Simulation summary

HgCdS2 (#115); HSE06 hybrid DFT; average volume per atom 26 Å^3/atom
AuPdPtMg (#47); HSE06 hybrid DFT; average DOS within approximately ±0.2 eV of the Fermi level 0.391 states/eV per atom; average band velocity magnitude at E_F 6.854 10⁵ m/s
HfY3O (#221); r2SCAN meta-GGA; electron-phonon mass enhancement parameter λ 0.538; mean free path of electrons at 300 K 3.091 nm
Ga6Ru2CaLi3 (#160); r2SCAN meta-GGA; E_form -0.4 eV per atom
Ta2Si (I4/mcm); DFT (PBEsol); average DOS within approximately ±0.2 eV of the Fermi level 0.558 states/eV per atom
WAl5 (R32), +3.6% uniaxial strain along [1-100]; PET-MAD-S 1.6 (machine-learned potential); lowest optical phonon frequency at Γ (imaginary shown as negative) 141.1 cm^-1
Be4SeO3 (#215); DFT-LDA (remark: doubtful); total (electronic + ionic) dielectric constant 11
Hf2TiAl (Fm-3m); DFT (PBEsol); second-order elastic constant C12 108.2 GPa; second-order elastic constant C44 65.01 GPa; maximum site-projected spin moment 1.139 Bohr magnetons; Poisson's ratio (Voigt–Reuss–Hill average) 0.388
antifluorite Mg2Ge (Fm-3m); N12-SX; calculated E_gap 0.3 eV; vs observed: band gap = 0.57 eV (CaF2 type, indirect, optical)
HgMg4SSe4 (#160); r2SCAN meta-GGA (remark: without LO-TO splitting); top zone-centre optical mode 367 cm^-1
Be6S5O (#157); r2SCAN+D3(BJ); calculated E_gap 3.9 eV
Na4H2O2BrCl (#6), uniaxially strained by -2% along [010]; HSE06 hybrid DFT; calculated E_gap 4.8 eV
Rb4SeTe (#166); DFT-LDA; polycrystalline shear modulus in the Voigt-Reuss-Hill approximation 6.05 GPa; polycrystalline Young's modulus (Hill) 16.35 GPa; second-order elastic constant C11 26.22 GPa; second-order elastic constant C12 13.96 GPa; second-order elastic constant C13 15.07 GPa
In2ZnIr (#194); PET-OMAD-S (machine-learned potential); polycrystalline shear modulus in the Voigt-Reuss-Hill approximation 41.73 GPa; polycrystalline Young's modulus (Hill) 112.5 GPa; second-order elastic constant C11 190.9 GPa; second-order elastic constant C12 117.2 GPa; second-order elastic constant C13 72.50 GPa; second-order elastic constant C33 210.2 GPa
Al7P2As3Bi2 (#160); GFN1-xTB (tight binding); average volume per atom 25 Å^3/atom
WPtCaO6 (#149), in the SrPtWO6 lattice; r2SCAN0+SOC; calculated E_gap 4.3 eV
ZrCu2Te3 (#12), under 8 GPa; DFT (PBEsol) (remark: without LO-TO splitting); top zone-centre optical mode 261 cm^-1
Ni2LuYSb2 (#115), (1,1) superlattice; PET-OMat-S (machine-learned potential); orientation-averaged phonon thermal conductivity at 300 K 5.743 W/(m K); κ_lat ⊥ c at 300 K 5.838 W/(m K); lattice thermal conductivity in the c direction at 300 K 5.553 W/(m K); average lattice thermal conductivity of the isotopically pure crystal at 300 K 5.834 W/(m K)
Y2LaNC2 (#164); PET-OMAD-S (machine-learned potential); lowest optical phonon frequency at Γ (imaginary shown as negative) 77.99 cm^-1
TaNb3W2C3 (P3m1); r2SCAN+rVV10+SOC; average volume per atom 13 Å^3/atom
ScGe2 (Cmcm); PBEsol+SOC; average DOS within approximately ±0.2 eV of the Fermi level 0.413 states/eV per atom
ZnMn4Hf (#216); r2SCAN meta-GGA; average volume per atom 13 Å^3/atom
TiNa2TeO6 (#146); HSE06 hybrid DFT; calculated direct band gap 4.585 eV
WV (#129); r2SCAN meta-GGA; intrinsic resistivity at 300 K 9 μΩ cm
GaTa8 (#139); r2SCAN meta-GGA; average DOS within approximately ±0.2 eV of the Fermi level 0.875 states/eV per atom
AsSe2 (#12); r2SCAN+D3(BJ); calculated E_gap 0.7 eV
Li2MnSnSe4 (I-4), -1.5% biaxial strain in the (001) plane; HSE06 hybrid DFT; frequency of the highest optical mode at Γ in the computed cell 347.4 cm^-1; maximum site-projected spin moment 4.532 Bohr magnetons; energy difference ΔE with respect to the unstrained lattice 1.199 meV/atom; mean in-plane stress (negative in compression) -0.509 GPa
Ac2S2Te (#164); DFT (PBEsol); average volume per atom 32 Å^3/atom
NbAg2BaS4 (#23); HSE06 hybrid DFT; calculated E_gap 0.0 eV
GaPt2Hf (#194), in the TiPt2Ga lattice; r2SCAN+SOC; calculated E_gap 0.0 eV
Ag3CaB (#187); MACE-MPA-0 (machine-learned potential); E_form 0.3 eV per atom
RuAuBi2O6 (R3); DFT (PBEsol) (remark: without LO-TO splitting); top zone-centre optical mode 568 cm^-1